Cu3Au-type MnPt$_3$ / DFT-PBE / DOS within ~0.2 eV of E$_F$ 0.826 states/eV per atom / average v$_F$ 3.837 10⁵ m/s / spin polarization near the Fermi level 23.14 % / highest spin magnetic moment among all atomic sites 3.679 μB; vs experiment: ordered moment 3.6 μB (Cu3Au type, for Mn, 77 K, neutron diffraction and magnetization)
KAuO$_2$ in P$\bar{3}$m1, on the lattice of AgAuO2 / DFT-PBEsol / DOS within ~0.2 eV of E$_F$ 0.625 states/eV per atom / average v$_F$ 2.278 10⁵ m/s
NbMoN$_2$ in P$\bar{6}$m2, at 7.5 GPa / rSCAN / DOS within ~0.2 eV of E$_F$ 0.374 states/eV per atom
ThGeSe in I4/mmm, +2.4% uniaxial strain along [100], other dimensions held / SCAN (remark: doubtful) / DOS within ~0.2 eV of E$_F$ 0.143 states/eV per atom
IrP$_4$ in Immm / DFT (LDA) / DOS within ~0.2 eV of E$_F$ 0.275 states/eV per atom
Ba$_2$SbI in P4/mmm / DFT-r2SCAN / DOS within ~0.2 eV of E$_F$ 0.119 states/eV per atom
SnCdTe$_2$ in P$\bar{6}$m2 / DFT-PBE / DOS within ~0.2 eV of E$_F$ 0.202 states/eV per atom
D023-ZrGa$_3$ in I4/mmm / DFT-PBE / DOS within ~0.2 eV of E$_F$ 0.229 states/eV per atom